{"compound": "Te(tBu)2 adsorbed on α-cristobalite SiO2(101) with 4.9 single silanols per nm²", "system": "coverage 0.61 per nm², intact", "method": "ωB97M-V//r2SCAN+rVV10", "remark": "the same calculation in r2SCAN+rVV10 missed its lab check", "adsorption energy, defined as E(adsorbate/surface) − E(surface) − E(free adsorbate) [eV]": -0.84}